Computed values

Si<sub>2</sub>H<sub>6</sub> adsorbed on freestanding graphene, undissociated, 0.77 molecules/nm²; rev-vdW-DF2//r²SCAN+rVV10 (remark: not checked against measurements); energy of adsorption, negative when adsorption is favorable: -0.29 eV
the aqueous conversion of [Ta(HCO3)(OH)4(H2O)] (distorted octahedral, singlet, ligand bound by 1 O, protonated at O) to [Ta(CO3)(OH)3(H2O)] (octahedral, singlet, ligand bound by 2 O), balanced by liquid water; ligand, in any protonation state: carbonate; ωB97M-V/SMD//B3LYP-D4 with no outer waters (remark: not checked against measurements); ΔG°(25 °C): -7.3 kJ/mol
CH<sub>3</sub>C(O)NC* → CH<sub>3</sub>CO* + CN* on Ru(0001); RPBE//rev-vdW-DF2; activation energy from the adsorbed reactant: 1.29 eV
a-SiO<sub>2</sub> with a surface OH coverage of 4.1 per nm², inhibitor layer of methoxytrimethylsilane (bound by SiMe3(OMe) + H* → SiC3H9* + CH4O), A = 1.45 nm² per cell; optB88-vdW//r²SCAN+rVV10 (remark: r2SCAN+rVV10 missed its lab check on layers' densities and losses; one patch of a glass that a learned potential made; the slab has a lower form; this layer may not form); reaction energy per added molecule from 0 to 0.7 per nm²: -0.57 eV; reaction energy per added molecule from 0.7 to 1.4 per nm²: -0.59 eV; reaction energy per added molecule from 1.4 to 2.1 per nm²: -0.39 eV; reaction energy per added molecule from 2.1 to 2.8 per nm²: -0.25 eV; reaction energy per added molecule from 2.8 to 3.4 per nm²: 0.13 eV
P_Ni substitutional defect 0.7 Å beneath the Ni-terminated (100) surface of δ-Ni<sub>2</sub>Si, cell edges b₀ < a₀ < c₀; BEEF-vdW on rescaled rev-vdW-DF2 geometries (remark: the same calculation in rev-vdW-DF2 missed its lab check on pure metals); ΔE<sub>seg</sub> (this site minus the equivalent site at 3.8 Å depth): -0.71 eV
tetragonal (P42/nmc) Hf0.5Zr0.5O2 with La on 6.25% of the cation sites and compensating vacancies on 1.56% of the O sites, clamped to the polar phase's (111) plane at +3% biaxial strain, in its own lowest orientation, one quasi-random Hf15Zr15La2O63 cell; r²SCAN+rVV10 (remark: the tetragonal cell is distorted, and is tetragonal only on average); volume per cation site: 34.96 Å³; mean of the two in-plane normal stresses (positive in tension): 6.2 GPa
titanium-doped Hf<sub>0.5</sub>Zr<sub>0.5</sub>O<sub>2</sub>, monoclinic P21/c polymorph, 18.8% cation-site doping, cell and ions relaxed to zero stress, single Hf<sub>13</sub>Zr<sub>13</sub>Ti<sub>6</sub>O<sub>64</sub> SQS cell; PBEsol (remark: not checked against measurements); theoretical bandgap (counting any defect levels): 2.95 eV
LaRhGe3 (I4mm), r2SCAN structure; LAK + Boltzmann transport with a constant mean free path (remark: the same calculation in r2SCAN missed its lab check); ordinary Hall coefficient R<sub>0</sub> at 295 K in a weak field parallel to a (negative for electron-like carriers): 0.551 ×10⁻¹⁰ m³/C; low-field ordinary R<sub>H</sub> (295 K, H ∥ c): 3.27 ×10⁻¹⁰ m³/C; direction-averaged initial slope dρ_H/dB of the ordinary Hall resistivity at 295 K (negative if electron-like): 1.46 ×10⁻¹⁰ m³/C
LuAlB<sub>4</sub> (Pbam, orthorhombic), at the r2SCAN equilibrium geometry, lattice constants ordered c < a < b; HSE06; Sharvin conductance per unit area through the (001) plane: 0.444 ×10¹⁵ S/m²; Sharvin conductance per unit area through the (100) plane: 0.254 ×10¹⁵ S/m²; Sharvin conductance per unit area through the (010) plane: 0.255 ×10¹⁵ S/m²; Sharvin conductance per unit area through the (110) plane: 0.254 ×10¹⁵ S/m²; Sharvin conductance per unit area through the (101) plane: 0.405 ×10¹⁵ S/m²; Sharvin conductance per unit area through the (011) plane: 0.432 ×10¹⁵ S/m²
scandium–platinum neutral-atom pair in isolation, collision: head-on, energy: CM frame, electronic state: lowest found; scalar-relativistic MP2 (remark: not checked against measurements; lacks spin-orbit coupling, which matters here); distance of closest approach r<sub>0</sub> at E = 30 eV: 1.297 Å; distance of closest approach r<sub>0</sub> at E = 100 eV: 1.070 Å
amorphous InGaZnO4 of low density (4.75 g/cm³), In atom (neighbours O at 2.07, 2.10, 2.10 and 2.44 Å; H at 1.80 Å; nearest metal Ga at 3.05 Å; 1.8 Å from the defect) at interstitial H (charge -1; as H on metal; nearest metals In at 1.8 Å, Ga at 3.0 Å, Ga at 3.0 Å, In at 3.0 Å and Zn at 3.1 Å); r²SCAN ΔSCF (remark: not checked against measurements; a learned potential made the glass; usually not the lowest form at this charge; without the cell's charged background, about 0.2 eV higher per unit of positive charge); ΔBE(In 3d) relative to the In mean in the defect-free film: -0.53 eV
a-Al<sub>2</sub>O<sub>3</sub> with a surface OH coverage of 7.2 per nm², reaction O-H* + GaMe3 → O-GaMe2* + CH4 (GaMe3 = trimethylgallium) at a full inhibitor layer of aniline (bound by aniline + OH* → C6H6N* + H2O; 4.5 per nm²), A = 1.11 nm² per cell; r²SCAN+rVV10 (remark: one patch of a glass that a learned potential made; the slab has a lower form); q<sub>Bader</sub> of the reacting O atom at the transition state: -1.58 e; q<sub>Bader</sub> of the reacting H atom at the transition state: 0.49 e; q<sub>Bader</sub> of the reacting Ga atom at the transition state: 1.41 e; q<sub>Bader</sub> of the reacting C atom at the transition state: -0.51 e
gaseous InCl2(NC4H8)⁺, doublet, cation of: dichloro(pyrrolidino)indium; ωB97X-D3(BJ) (remark: the ion is at best metastable); zero-point vibrational energy: 3.280 eV
amorphous In-Ga-Zn oxide (In:Ga:Zn = 1:1:2), O atom (bonded to 2 In and 1 Ga; 3.55 Å from the defect) at interstitial H (charge -1; as H on metal; nearest metals Zn at 1.6 Å, Zn at 1.9 Å, Zn at 2.6 Å, Ga at 2.8 Å and Zn at 3.2 Å); r²SCAN (remark: not checked against measurements; a learned potential made the glass; usually not the lowest form at this charge; without the cell's charged background, about 0.2 eV higher per unit of positive charge; with the core hole its sign may differ); initial-state O 1s core-level binding energy shift relative to the O average in the defect-free film: 0.23 eV; O 1s binding energy shift without final-state effects, relative to the same atom in the absence of the defect: 0.01 eV
the aqueous cleavage of the Si-N bond of Si(OH)2-NH in the ring Si(OH)2NH(SiH2NH)3 (a cluster model of silicon nitride) by HF2⁻, 3 further explicit waters, etchant at 1 mol/L, associative path; ωB97M-V/SMD//B3LYP-D4 (remark: this method missed its lab check; ωB97M-V's Si-N barriers are far below those from measured etch rates); gas-phase electronic energy component of the Gibbs free energy of activation at 25 °C: -105.9 kJ/mol; continuum solvation contribution to the Gibbs energy of activation at 25 °C: 84.2 kJ/mol; ZPE contribution to ΔG‡ at 25 °C: 13.1 kJ/mol; thermal enthalpy term ΔH‡_therm of the Gibbs energy of activation at 25 °C: -6.0 kJ/mol; entropy term (-TΔS) of the free energy barrier at 25 °C: 68.9 kJ/mol
gas-phase reaction Mo(CO)5 + Si(OH)(NH2)3 → MoH(OSi(NH2)3)(CO)5, second reactant: a molecular model of a silanol on nitride; surface modeled: silicon nitride; PW6B95-D3(BJ)//ωB97X-D3(BJ) (remark: not checked against measurements); singlet TS enthalpy relative to isolated reactants (T = 298 K): 85.1 kJ/mol
Mo(110)-(2×1)-O (θ = 1/2, 3-fold hollow sites), surface Mo atom (bonded to O and 10 Mo, and to O and C of the adsorbate; 1.1 Å below the adsorbate-free surface's top heavy atom; one of 2 alike) beside intact adsorbed tricarbonyl(2,3-dimethylbutadiene)ruthenium, θ = 0.89 nm⁻²; r²SCAN on r²SCAN+rVV10 geometries (remark: at best metastable, as a reacted form is lower); atoms-in-molecules (AIM) charge on Mo in the ground state: 0.61 e; Bader charge on Mo in the core-hole state, including the charge of the hole: 0.15 e; spread of initial-state Mo 3d5/2 binding-energy shifts over like sites (maximum minus minimum): 0.13 eV
HF adsorption on AlN(0001) covered by NH<sub>2</sub> on 0.75 and NH<sub>3</sub> on 0.25 of the top Al atoms, coverage 1.00 per nm², reacted: split into F (on Al) and H (on N), 1 F-H bond opened; HSE06-D3//r²SCAN+rVV10 (remark: not checked against measurements; the slab has an unscreened polarization field; other products may be lower); reactive adsorption energy from the gas (negative if exothermic): -1.48 eV
dimerized Si(100)-(2×1), θ(H) = 1 ML, one H on every dimer atom, reaction Si-H* + ZrCl4 → Si-ZrCl3* + HCl (ligand exchange on a hydrogen-ended surface), A = 1.18 nm² per surface cell; transition-state theory on ωB97M-V//r²SCAN+rVV10 (remark: not checked against measurements; the products lie above the transition state); log k (base 10, s⁻¹) referenced to the adsorbed state, T = 300 °C: -2.2; log k (base 10, s⁻¹) referenced to the adsorbed state, T = 400 °C: 0.1
(2,4-dimethylpentadienyl)(ethylcyclopentadienyl)ruthenium adsorbed on bare W(110), undissociated, 0.88 molecules/nm²; rev-vdW-DF2 (remark: partly dissociated, with a bond stretched by over 18%); shortest adsorbate–surface Ru–W distance: 2.73 Å
zinc-blende InP (F-43m, cubic), missing In atom, q = -2, S = 1/2, approximately C_3v symmetry; DD-PBE0 on HSE06 geometries; total net spin on indium atoms: 0.05 electrons; total net spin on phosphorus atoms: 0.95 electrons
bare TiN(100), tricarbonyl(trimethylenemethane)ruthenium adsorbed on a full inhibitor layer of 1-hexyne (bound by BuCCH → C6H9* + ½ H2; 5.6 per nm²), less one molecule per cell,, 1.78 nm² cell; r²SCAN+rVV10 (remark: not checked against measurements); adsorption energy of the intact molecule, negative when bound: -0.55 eV
2H-WSe<sub>2</sub>, H interstitial next to a missing W atom, 2H polytype, at the measured lattice, charge -1, C2v symmetry, atom: the defect's H, with 2 W as neighbours; r²SCAN (remark: the ground state's spin is unsure; may depend on the cell's size and k-points); largest wavenumber from the one-atom partial Hessian (rest of the lattice frozen): 1281 cm-1; Einstein wavenumber along the intermediate principal axis (all other atoms fixed): 1254 cm-1; ν̃_E (softest axis, all other atoms fixed): 796 cm-1
clean (110)-oriented GaP surface, reaction Ga(CH3)3(g) → Ga(CH3)2* + CH3* (dissociative adsorption; Ga(CH3)2 goes to the P atom and CH3 to the Ga atom) at two bonded surface atoms (bare Ga and bare P), in-plane supercell area of 1.25 nm²; r²SCAN+rVV10 (remark: charges from the smooth valence density); total Bader charge of the atoms that came from the gas (with the products adsorbed): 0.03 e